We ran r2SCAN+rVV10 on a surface Zr atom (bonded to 6 O, and to O of the adsorbate; 1.5 Å below the adsorbate-free surface's top heavy atom) beside the adsorbed product of the step (O)2Zr(C5H5)(NMe2)* + H2O → (O)2Zr(C5H5)(OH)* + HNMe2 (earlier: ZrCp(NMe2)3 binds at O-H and loses NMe2 as HNMe2, then the grafted group loses NMe2 as HNMe2 to another O-H) on (-111)-oriented monoclinic ZrO2 after surface hydroxylation (4.5 × 10¹⁴ OH/cm² in bridging sites) (coverage 0.75 per nm²) (remark: the product may have lower forms) and found that its distance from Zr to its nearest bonded O neighbour is 2.06 Å, its maximum bond distance r_max(Zr–O) is 2.27 Å and its r(Zr_surf–O_ads) is 2.19 Å.